According to r2SCAN+rVV10, orthorhombic NaSbO₂(010) surface (Pca2₁) has an E_surf of 0.13 J m-2.

At the DFT (r2SCAN) level, the (01-12) surface of Ca2Ir3In (R-3m) shows an E_surf of 1.27 J m-2.

At the r2SCAN+rVV10 level, the (312) surface of W2Re4B3 (Ima2) shows an E_surf of 3.32 J m-2.

According to DFT (r2SCAN), hexagonal ordered W₀.₅Mo₀.₅C(213̄0) surface (P6̄m2) has an E_surf of 3.87 J m-2.

At the r2SCAN+rVV10 level, the (111) face of cubic Zr₃Ag intermetallic (Pm3̄m) shows an E_surf of 1.80 J m-2.

At the r2SCAN+rVV10 level, the (100) face of monoclinic CsZnInAs₂ (cesium zinc indium arsenide) (C2/m) (remark: may be polar) shows an E_surf of 0.78 J m-2.

At the DFT (r2SCAN) level, hexagonal ordered ReGe₀.₅Si₀.₅(101̄2) surface (P6̄m2) shows an E_surf of 2.21 J m-2.

According to DFT (r2SCAN), the (111) face of tetragonal Nb₂ReO₃ (niobium rhenium oxide) (P4/mmm) has an E_surf of 1.34 J m-2.